Calculated properties

Q: What does HSE06 hybrid DFT give for an As dangling bond backed by one As atom, one Ga atom and one In atom near the Al2O3 interface with the As-terminated (001) face of In0.5Ga0.5As (1.4 Å into the In0.5Ga0.5As from interface 2, the lower As-terminated (001) face of In0.5Ga0.5As against Al2O3, total charge 0, reaction: among the atoms of As-H + HCl, a step that breaks As-H, As-H and Ga-As and forms As-As and H-H) (remark: one path at one site in one model; a more direct path may be much lower; not checked against measurements)?
A: The saddle-point energy measured from the neutral passivated site and a gas-phase HCl molecule at infinite separation is 1.37 eV.